Simulation summary

r2SCAN gives Fe5Co3 (Pmmm) an average volume of iron atoms by Bader partitioning of 11.1 Å³ and an average volume of cobalt atoms by Bader partitioning of 11.9 Å³.
r2SCAN predicts that ordered LaNi<sub>2</sub>Sb<sub>1.5</sub>P<sub>0.5</sub> (P-4m2) has a principal EFG component V<sub>zz</sub> at the La site of 1.04 ×10²¹ V/m², an EFG asymmetry parameter η at the La site of 0.55, a La NQCC (absolute value) of 5.18 MHz, a highest La NQR frequency of 1.08 MHz, a principal EFG component V<sub>zz</sub> at the P site of -4.85 ×10²¹ V/m² and an EFG asymmetry parameter η at the P site of 0.00.